Simulation summary

| crystal | symmetry | system | functional | remark | Eb to the dislocation (Eb > 0 attractive), EF at midgap, q_core = 0, q_bulk = -1 [eV] | binding energy to the dislocation in charge state +1 (positive = attractive) [eV] | binding energy to the dislocation in charge state 0 (positive = attractive) [eV] | binding energy to the dislocation in charge state -1 (positive = attractive) [eV] |
|---|---|---|---|---|---|---|---|---|
| GaN | #186 | Cd on Ga's site at the threading screw (c-type) dislocation, Burgers vector [0001], line along [0001], lowest core structure found, one defect per 10.4 Å of line | HSE06 on r²SCAN geometries | the same calculation in r2SCAN missed its lab check in Si | 1.36 | 4.16 | 2.56 | 1.30 |